Computed values

Compound, Space group, Method, Lowest optical phonon at the zone centre (negative if imaginary) [cm⁻¹]
WRhNi6, I4/mmm, GGA-PBEsol, 125.3
Fe5Rh, C2/m, GGA-PBEsol, 156.9
GaAlSb2, I-42d, GGA-PBEsol, 55.50
monoclinic Hf₂SnSSe₅, "Cm, no. 8", SevenNet-0+D3(BJ) (machine-learned potential), 39.10
Zr2PS2, R-3m, LDA, 106.4
hexagonal Sc₃FeIn₃Ge₂, "P6̄2m, no. 189", PET-OMat-S (machine-learned potential), 93.57
triclinic Mg₂CuAs₂O₈, "P1̄, no. 2", GGA-PBEsol, 110.0
CaMgGe, P4/nmm, GGA-PBEsol, 103.6
Ca2AuGa, Fm-3m, MACE-MPA-0 (machine-learned potential), 44.45
tetragonal MgHfNi₂Bi₂, "I4̄2d, no. 122", r²SCAN, 75.10
tetragonal Pd₇InSb₂, "I4/mmm, no. 139", PET-MAD-S 1.6 (machine-learned potential), 64.58
K2CdGeSe4, I-42m, MACE-MPA-0 (machine-learned potential), 38.78
tetragonal Sc₃RhCo₂, "P4/mmm, no. 123", MACE-MPA-0 (machine-learned potential), 93.66
tetragonal Pd₄NiIn₅, "P4/mmm, no. 123", GGA-PBEsol, 43.97
orthorhombic LaYIrGa, "Amm2, no. 38", PET-OMat-S (machine-learned potential), 50.40
trigonal Fe₇Co₂, "P3̄m1, no. 164", r²SCAN, 152.7